DFT results

bare Ru(0001) vs. a-SiO2 (4.1 OH/nm²), initial uptake of MoCl5 with no inhibitor, precursor at 10 Pa by transition-state theory on r2SCAN+rVV10 (no better than guessing on published processes) (remark: this method missed its lab check on sticking probabilities; first steps on ideal surfaces, not a film's selectivity; one patch of a glass that a learned potential made; the slab has a lower form; this approach missed its lab check on selectivity; uptake on Ru(0001) may be too high; uptake on SiO2 may be too low) -> log10 of the relative uptake rate on Ru(0001) versus SiO2 at 250 °C 1.0, log10 of the relative uptake rate on Ru(0001) versus SiO2 at 400 °C 1.8, log10 of the relative uptake rate on Ru(0001) versus SiO2 at 550 °C 2.2